CrMnO₄ (Cmcm, no. 63), substitutional Sc on the Cr site, 1 out of 6 / TM (remark: not the ground state) / net spin moment of the cell: 27 μB / largest spin moment on one atom: 3.863 μB
Hf3Pb (P63/mmc) / SevenNet-0 (machine-learned potential) (remark: doubtful: the cell is unstable against strain in DFT) / elastic constant C44: 10.89 GPa / Poisson's ratio (Hill average): 0.423 / longitudinal speed of sound in a polycrystal: 3.078 km/s / transverse speed of sound in a polycrystal: 1.127 km/s / elastic Debye temperature: 134.9 K
NaLaC₂O₆ (Pmc2₁, no. 26), substitutional Ba on the La site, 1 out of 4 / optB86b-vdW / net spin moment of the cell: 0.970 μB / largest spin moment on one atom: 0.121 μB
Sc₃Zr₃MnSb₂ (P6̄2m, no. 189) / BLYP / density of states within about 0.4 eV of the Fermi level: 1.113 states/eV per atom / spin polarisation near the Fermi level: 13.35 % / largest spin moment on one atom: 1.644 μB
Rb₂SiS₃ (C2/m, no. 12), substitutional Se on the S site (site 1 of 3), doped with 4.17% selenium / HSE06 / calculated widest gap near the Fermi level: 3.811 eV / calculated gap between filled and empty levels: 3.811 eV
TiCu5 (F-43m) / PBEsol+DMFT / largest lasting moment of a d shell in the paramagnet: 0.239 μB / largest instantaneous moment of a d shell: 1.694 μB
Ge₉C (Imm2, no. 44), (100) facet, film thickness 3.8 Å / PBEsol / surface energy: 0.78 J/m2
Ta₂CoAl₃ (R3̄m, no. 166), neutral Al-on-Ta antisite, 24-atom supercell, referenced to the pure elements / PET-OMat-S (machine-learned potential) / formation energy: 0.98 eV
MgAg2GeTe4 (I-42m), neutral Mg-on-Ag antisite, 32-atom cell, from the pure elements / rev-vdW-DF2 (remark: doubtful: it includes the strain energy of another functional's geometry) / formation energy: -1.30 eV
RbHgSbSe₃ (P2₁/c, no. 14), (001) facet, film thickness 4.2 Å / PET-OMAD-S (machine-learned potential) / surface energy: 0.22 J/m2
Cs₂GeBr₆ (Fm3̄m, no. 225), (111) facet, film thickness 12.3 Å / HSE06 / ionization potential: 6.85 eV
Co₄Cu (I4/m, no. 87), (101) facet, film thickness 8.9 Å / HSE06 / work function: 3.94 eV
zircon ScVO₄, substitutional Nb on the vanadium site, 1 out of 6 / r²SCAN / lattice constant a: 6.794 Å / lattice constant c: 6.204 Å / mean distance from the doped site to its 4 nearest neighbours: 1.829 Å / change in volume per atom: 1.818 %
post-perovskite MgGeO₃, substitutional Au on the Ge site, 1 out of 6 / r2SCAN+rVV10 / substitution energy: 6.64 eV
SrLa2Cu6 (P6/mmm) / r²SCAN / density of states within about 0.2 eV of the Fermi level: 0.624 states/eV per atom
Mn₂Cr₃AlSe₈ (R3̄m, no. 166) / MACE-MPA-0 (machine-learned potential) / shear modulus (Hill average): 24.97 GPa / Young's modulus (Hill average): 66.73 GPa / elastic constant C11: 104.2 GPa / elastic constant C12: 51.73 GPa / elastic constant C13: 47.34 GPa / elastic constant C33: 108.6 GPa